compound; case; theory; remark; result
Cd + In system (two neutral atoms in free space); spin treatment: unrestricted, state: lowest found; scalar-relativistic r2SCAN; -; "N↑ − N↓ at 0.35 Å separation 3; N↑ − N↓ at 0.4 Å separation 1; N↑ − N↓ at 0.45 Å separation 1; N↑ − N↓ at 0.6 Å separation 1; N↑ − N↓ at 0.7 Å separation 1; N↑ − N↓ at 0.8 Å separation 1"
an isolated pair of neutral S and Cu atoms; lowest electronic state found, spin-unrestricted; scalar-relativistic r2SCAN; -; "N↑ − N↓ at 1.1 Å separation 1; N↑ − N↓ at 1.2 Å separation 1; N↑ − N↓ at 1.3 Å separation 1; N↑ − N↓ at 1.4 Å separation 1; N↑ − N↓ at 1.5 Å separation 1; N↑ − N↓ at 1.6 Å separation 1"
Li + N system (two neutral atoms in free space); spin treatment: unrestricted, state: lowest found; scalar-relativistic r2SCAN; -; "N↑ − N↓ at 1.2 Å separation 2; N↑ − N↓ at 1.3 Å separation 2; N↑ − N↓ at 1.4 Å separation 2; N↑ − N↓ at 1.5 Å separation 2"
Rh + Hf system (two neutral atoms in free space); spin treatment: unrestricted, state: lowest found; scalar-relativistic LDA; unlike r2SCAN's; N↑ − N↓ at 0.8 Å separation 1
Fe + La system (two neutral atoms in free space); spin treatment: unrestricted, state: lowest found; scalar-relativistic MP2; "less sure, as one determinant describes the pair poorly; unlike r2SCAN's"; "N↑ − N↓ at 1.8 Å separation 3; N↑ − N↓ at 2 Å separation 3"
Ar + Ni system (two neutral atoms in free space); spin treatment: unrestricted, state: lowest found; scalar-relativistic r2SCAN; -; "N↑ − N↓ at 1.1 Å separation 0.00; N↑ − N↓ at 1.2 Å separation 0.00; N↑ − N↓ at 1.3 Å separation 0.00; N↑ − N↓ at 1.4 Å separation 0.00; N↑ − N↓ at 1.5 Å separation 0.00; N↑ − N↓ at 1.6 Å separation 0.00"
Ne + Fe system (two neutral atoms in free space); spin treatment: unrestricted, state: lowest found; scalar-relativistic r2SCAN; -; "N↑ − N↓ at 0.15 Å separation 2; N↑ − N↓ at 0.2 Å separation 2; N↑ − N↓ at 0.25 Å separation 2; N↑ − N↓ at 0.3 Å separation 0.00; N↑ − N↓ at 0.4 Å separation 2; N↑ − N↓ at 0.45 Å separation 2"
Mg + Y system (two neutral atoms in free space); spin treatment: unrestricted, state: lowest found; scalar-relativistic ωB97M-V; unlike r2SCAN's; N↑ − N↓ at 2.8 Å separation 1
Ru + Bi system (two neutral atoms in free space); spin treatment: unrestricted, state: lowest found; scalar-relativistic CCSD(T); "less sure, as one determinant describes the pair poorly; unlike r2SCAN's"; N↑ − N↓ at 1.3 Å separation 1
an isolated pair of neutral Mo and Tc atoms; lowest electronic state found, spin-unrestricted; scalar-relativistic r2SCAN; spin-contaminated, so the true ground state's may differ; "N↑ − N↓ at 0.4 Å separation 1; N↑ − N↓ at 0.8 Å separation 1; N↑ − N↓ at 1.2 Å separation 1; N↑ − N↓ at 1.8 Å separation 1; N↑ − N↓ at 2 Å separation 1"
an isolated pair of neutral Ni and Hf atoms; lowest electronic state found, spin-unrestricted; scalar-relativistic CCSD(T); unlike r2SCAN's; "N↑ − N↓ at 1.6 Å separation 0.00; N↑ − N↓ at 1.8 Å separation 0.00"
K + Xe system (two neutral atoms in free space); spin treatment: unrestricted, state: lowest found; scalar-relativistic r2SCAN; -; "N↑ − N↓ at 0.6 Å separation 1; N↑ − N↓ at 0.7 Å separation 1; N↑ − N↓ at 0.8 Å separation 1; N↑ − N↓ at 0.9 Å separation 1; N↑ − N↓ at 1 Å separation 1; N↑ − N↓ at 1.1 Å separation 3"
Mg + Cd system (two neutral atoms in free space); spin treatment: unrestricted, state: lowest found; scalar-relativistic r2SCAN; -; "N↑ − N↓ at 1.2 Å separation 2; N↑ − N↓ at 1.3 Å separation 2; N↑ − N↓ at 1.4 Å separation 2; N↑ − N↓ at 1.5 Å separation 2; N↑ − N↓ at 1.6 Å separation 2; N↑ − N↓ at 1.8 Å separation 0.00"
an isolated pair of neutral Na and V atoms; lowest electronic state found, spin-unrestricted; scalar-relativistic r2SCAN; -; "N↑ − N↓ at 1.6 Å separation 4; N↑ − N↓ at 1.8 Å separation 4; N↑ − N↓ at 2 Å separation 4; N↑ − N↓ at 2.2 Å separation 4; N↑ − N↓ at 2.4 Å separation 4"
an isolated pair of neutral Y and Re atoms; lowest electronic state found, spin-unrestricted; scalar-relativistic CCSD(T); unlike r2SCAN's; N↑ − N↓ at 2.2 Å separation 0.00
Al + Ti system (two neutral atoms in free space); spin treatment: unrestricted, state: lowest found; scalar-relativistic LDA; unlike r2SCAN's; "N↑ − N↓ at 0.8 Å separation 1; N↑ − N↓ at 1.8 Å separation 1"